| Crystal | Case | Method | Remark | Result |
|---|---|---|---|---|
| amorphous InGaZnO4 generated with a cooling rate of 3 K/ps | O atom (bonded to 1 In, 1 Ga and 2 Zn; 3.96 Å from the defect) at interstitial H (charge +1; as a hydroxyl; nearest metals Ga at 2.3 Å, Ga at 2.6 Å, In at 2.8 Å, In at 3.1 Å and In at 3.1 Å) | HSE06 on r2SCAN geometries | such values missed their lab check; a learned potential made the glass | quadrupole coupling C_Q of ¹⁷O 3.59 MHz |
| interstitial F solute at the asymmetric 52.2° Σ75 (3 -4 0)/(2 -11 10) boundary in fcc Cu | ML-potential energy ranking 2 of 62 (1 = lowest energy), solute loading 1.04 atoms per nm² | PBEsol + Landauer transport | the same calculation in r2SCAN missed its lab check on pure metals' clean boundaries; the solute changed the boundary's structure | specific resistance added to the clean boundary's 0.071 fΩ m²; specific resistance 0.266 fΩ m²; mean electron reflection probability 23.7 %; Landauer conductance per area 0.8916 ×10¹⁵ S/m² |
| hydroxylated m-ZrO2(-111) with 4.5 bridging OH/nm² | reaction [C2H5O]* + Hf(NMe2)4 → NMe2* + [C2H5O]Hf(NMe2)3 (Hf(NMe2)4 = tetrakis(dimethylamido)hafnium) at a full inhibitor layer of ethanol (bound by EtOH + OH* → C2H5O* + H2O; 4.5 per nm²), less one molecule per cell,, in-plane cell area 1.33 nm², pressure of the gas 10 Pa | transition-state theory on rev-vdW-DF2//r2SCAN+rVV10 | not checked against measurements; a higher saddle may lie on the way; no saddle was found; the products lie above the transition state; with estimated vibrations | log10 of the net rate per site in s⁻¹, ignoring competing reactions (150 °C) -19.0; log10 of the net rate per site in s⁻¹, ignoring competing reactions (250 °C) -14.8; log10 of the net rate per site in s⁻¹, ignoring competing reactions (350 °C) -11.9 |
| Zr(NMe2)4 adsorbed on a free sheet of graphene | adsorbed without dissociation, 0.77/nm² | rev-vdW-DF2//r2SCAN+rVV10 | not checked against measurements | adsorption energy (negative if bound) -0.64 eV |
| the reaction SiH2N(C(CH3)(NCH3))(CH3)* → SiHN(C(CH3)(NCH3))(CH3)* + H* on Sc/Si-terminated ScSi(010) (axes c < a < b) | - | r2SCAN+rVV10//rev-vdW-DF2 | not checked against measurements; the program warned about an electronic state | reaction energy (each species adsorbed separately) -0.26 eV |
| NO adlayer on the Ru(10-11) surface | simulation cell of 0.93 nm² in the surface plane | optB88-vdW//rev-vdW-DF2 | - | mean adsorption energy per adsorbate (negative if bound) (11.9 per nm²) -2.67 eV; mean adsorption energy per adsorbate (negative if bound) (13.0 per nm²) -2.58 eV; mean adsorption energy per adsorbate (negative if bound) (15.1 per nm²) -2.39 eV |
| the reaction Ir(Me-amd)(CO)2* + H* → Ir(CO)2* + HMe-amd* on Si-terminated IrSi(011) (axes b < a < c) | HMe-amd: N,N'-dimethylacetamidine, Me-amd: N,N'-dimethylacetamidinate | r2SCAN+rVV10//rev-vdW-DF2 | the same calculation in rev-vdW-DF2 missed its lab check | activation barrier from the separately adsorbed reactants 0.54 eV |
| gas-phase reaction SeH(nPr) → SeH + nPr | - | ωB97M-V//PBE0-D3(BJ) | - | bond dissociation enthalpy at 298 K 258.0 kJ/mol; Gibbs energy of reaction at 298 K and 1 bar 211 kJ/mol; Gibbs energy of reaction at 500 K and 1 bar 179 kJ/mol; Gibbs energy of reaction at 700 K and 1 bar 147 kJ/mol |
| Ga(C2H5)3 + Si2H6 → Ga(C2H5)2(SiH3) + SiH3CH2CH3 (silylation, gas phase) | - | PBE0-D3(BJ)//ωB97X-D3(BJ) | not checked against measurements | activation enthalpy at 298 K (from separated reactants, singlet path) 109.6 kJ/mol |
| NF3 adsorbed on Si0.5Ge0.5(100)-(2×1), with one Cl on each dimer atom | coverage 0.82 per nm², intact | r2SCAN+rVV10 | one random arrangement of the alloy; at best metastable, as a reacted form is lower in r2SCAN+rVV10 | net Bader charge on the adsorbate -0.02 e; vacuum level shift on adsorption 0.07 eV |
| Al2O3 layer on the (0001) surface of Al0.25Ga0.75N | mean line of the regular Al atoms inside the amorphous Al2O3 in a stack | PBEsol ΔSCF on HSE06 geometries | one small model of the interface; the glass has partly ordered; includes this model's interface dipole | core-level Al 2p binding energy (from the valence band maximum of Al0.25Ga0.75N, calibrated to one measured line) 73.49 eV |
| amorphous SiO2 slab terminated with OH at an areal density of 4.1 nm⁻² | etch step (*O)2SiF2 + NH3(g) → (*O)SiF2(NH2) + *OH (NH3 breaking the Si-O back bond; once the site has reacted with 1 HF), site: Si, initial bonds: F 1.57 Å, F 1.58 Å, O 1.59 Å, O 1.61 Å, bond broken: 1.59 Å, cell area: 1.45 nm² | RPBE//r2SCAN+rVV10 | not checked against measurements; one patch of a glass that a learned potential made; one site of one small amorphous model; the surface is metastable, as it has a lower form | adsorption energy before reaction (negative if bound) -0.34 eV |